First-principles data

A (100) surface slab of Al4Ti (film thickness ~11 Å, {210}-oriented with respect to the parent cubic axes, Ag in place of the outermost Al) was studied in AM05, where its work function equals 4.11 eV.

InGaPAs (space group Cm) was studied in GGA-PBEsol, where its volume equals 24.0 Å³/atom.

Ga2Al2AsSb3 (space group R3m) was studied in r²SCAN, where its lattice constant a equals 4.265 Å, its lattice constant c equals 41.86 Å, its density equals 4.786 g/cm³, its mean distance to the nearest neighbour equals 2.582 Å and its mean distance from Al to its 4 nearest neighbours equals 2.617 Å.

Within GGA-PBE, ordered Sc0.6Ga0.4N (space group Immm) is found to have a shear modulus (Hill average) of 98.56 GPa, a Young's modulus (Hill average) of 253.8 GPa, a Poisson's ratio (Hill average) of 0.288, a longitudinal speed of sound in a polycrystal of 7.907 km/s, a transverse speed of sound in a polycrystal of 4.317 km/s and an elastic Debye temperature of 648.2 K.

Within GGA-PBEsol, zinc-blende boron monophosphide is found to have a longitudinal speed of sound in a polycrystal of 11.35 km/s, a transverse speed of sound in a polycrystal of 7.380 km/s and an elastic Debye temperature of 1066 K. Experimentally, it has a Debye temperature of 982 K.

a (0 0 1)-oriented MnP-type iridium monosilicide surface (space group Pnma) (t_film = 6.3 Å) was studied in GGA-PBE, where its density of states within about 0.2 eV of the Fermi level equals 0.448 states/eV per atom.

Au_Pb (site 2 of 2) in SnPb3Te4 (space group P4/mmm) (site fraction 1/12) was studied in PET-OMat-S (machine-learned potential), where its substitution energy equals 1.34 eV.

a (11-20)-oriented ordered AlP0.25As0.5Sb0.25 surface (space group P3m1) (t_film = 8.2 Å) was studied in PBE0@PBE, where its electron affinity equals 3.23 eV.

Within GGA-PBE, a (100) surface slab of CdSrGeTe4 (roughly 13 angstroms thick, using the ordered phase's crystallographic axes) is found to have an ionization potential of 5.41 eV.

Within GGA-PBEsol, neutral V_Si (next to 2 Ge and 2 Si) in ordered Ge0.25Si0.75 (space group C2/m) (supercell of 32 atoms) is found to have a mean outward shift of the defect site's first shell of neighbours of -0.330 Å and a largest shift of a host atom of 0.376 Å.

Within rev-vdW-DF2, neutral He_i in ordered NbW0.5Mo0.5Se4 (space group Pmm2) (supercell size: 24 atoms, reference: pure elements) is found to have a formation energy of 0.69 eV.

a (1 1 0)-oriented inverse Heusler RuMn2Si surface (t_film = 4.0 Å) was studied in MACE-MPA-0 (machine-learned potential), where its surface energy equals 1.82 J/m2.

a (0 1 0)-oriented strontium zinc tungstate surface (space group P21/c) (t_film = 5.7 Å) was studied in GGA-PBE, where its mean distance to the nearest neighbour equals 1.954 Å, its distance between the film's outermost nuclei equals 4.890 Å and its shortest distance between two atoms equals 1.797 Å.

Within optB88-vdW, a sheet of BiScSe2Te (space group R3m) (2 layers) is found to have a cleavage energy of 0.45 J/m2.

Mg2Cd2HgSSe4 (space group Pm) was studied in GGA-PBEsol, where its formation energy equals -0.76 eV/atom.

a (1 0 0)-oriented NiTiGe2 surface (space group Pmn21) (t_film = 7.7 Å) was studied in GGA-PBE, where its work function equals 4.28 eV.

3R-moly disulfide (space group R3m) was studied in LDA, where its electron effective mass equals 0.59 m_e. When MoS2 (P63/mmc) is measured, the electron mass is 0.85 m_e (approximate, electron-doped surface layer, density of order 1e13 cm-2, ARPES).

Within LAK, Pd_Co in Co2YGe2 (space group I4/mmm) (site fraction 1/10) is found to have a density of states within about 0.4 eV of the Fermi level of 0.554 states/eV per atom.

elemental sulfur (space group P3121) was studied in PBE+D3(BJ), where its hole mass (harmonic mean over directions) equals 0.811 m_e.

ordered As2Se0.5S2.5 (space group Cm) was studied in PBE+D3(BJ), where its highest zone-centre vibration of the computed cell equals 338.4 cm⁻¹ and its energy of mixing from As2Se3 and As2S3 in the C2/m structure equals -0.224 meV/atom.

The (010) surface of Zr2TiNbN4 (space group C2/m) (6.3 Å film) was studied in GGA-PBE, where its computed band gap equals 0.00 eV.

Within PET-OMat-S (machine-learned potential), neutral V_Si (site 1 of 4) in PdPt3Si4 (space group Pm) (supercell size: 32 atoms, reference: pure elements) is found to have a formation energy of 1.03 eV.

Within GGA-PBE, a (1 1 1)-oriented NaTl-type ZnLi surface (space group Fd-3m) (t_film = 7.1 Å) (remark: doubtful: the k-mesh, or the interpolation on it, may be too coarse) is found to have a density of states within about 0.2 eV of the Fermi level of 0.328 states/eV per atom.

a (11-20)-oriented w-boron nitride surface (space group P63mc) (t_film = 11.5 Å) was studied in HSE06@PBE, where its electron affinity equals 2.13 eV. As measured, BN (cubic, F-43m) has an electron affinity of -0.3 eV.